Computed values

β-GaS by r2SCAN+D4 => net magnetic moment μ 0.00 μB per atom
Ni2SiO6 (P-31m) by r²SCAN => net magnetic moment μ 0.00 μB per atom
PdIBr (P41212) by r²SCAN => net magnetic moment μ 0.00 μB per atom
Sc3Se4 (C2/m) by r²SCAN => net magnetic moment μ 0.00 μB per atom